Calculations on Ga2B4N5As (space group Cm) with rVV10 yield a formation energy of -0.58 eV per atom.

Calculations on Sn2GeSi4 (space group R3m) (-0.5% biaxial strain in the (0001) plane) with SevenNet-0 (machine-learned potential) yield a volume of 24.3 Å³ per atom.

Calculations on TiFeLaSrO6 (space group F-43m) with GGA-PBEsol yield a density of states within about 0.2 eV of the Fermi level of 0.391 states/eV per atom, a spin polarisation near the Fermi level of -99.99 % and a largest spin moment on one atom of 0.932 μB.

With HSE06@PBE, we obtain for a sheet of ordered ZrS0.25Se1.75 (under an in-plane biaxial strain of -1.5%) an electron affinity of 4.79 eV.

Calculations on CdY2Se4 (space group Fd-3m) (lattice fixed to that of Y2ZnSe4) with HSE06@PBE yield a calculated band gap of 1.39 eV.

Calculations on ordered W0.5Mo0.5S0.5Te1.5 (space group P3m1) (ε_biax = -2.4% in the (0001) plane) with rev-vdW-DF2 yield a mean electron effective mass of 0.47 electron masses.

Calculations on 8H-silicon carbide (space group P6_3mc) ([11-20] axis strained uniaxially by +0.75%) with r²SCAN yield a mean electron effective mass of 0.38 electron masses. In the lab, unstrained SiC (α, P63mc) shows an electron mass of 0.6 m_e (averaged effective mass).

Calculations on cubic BaTiO3 (space group Pm-3m) with PBEsol+U yield a calculated smallest direct gap of 2.353 eV. In the lab, it shows a band gap of 3.41 eV (thermal gap from high-temperature equilibrium conductivity (above 600 C), conductivity minimum vs PO2).

With r²SCAN, we obtain for Ti6GaBSb (space group P-6) (at 12 GPa) a calculated band gap of 0.00 eV.

Calculations on ordered Sn0.75Ge0.25O (space group Cm) with GGA-PBE (remark: doubtful: it includes the strain energy of another functional's geometry) yield a formation energy of -1.15 eV per atom.

Calculations on InAg2Mg (space group Fm-3m) with GGA-PBE (remark: without LO-TO splitting) yield a highest zone-center phonon frequency of 188 cm⁻¹.

Calculations on AlGaSe3 (space group R32) with DFT-LDA (remark: without LO-TO splitting) yield a highest zone-center phonon frequency of 312 cm⁻¹.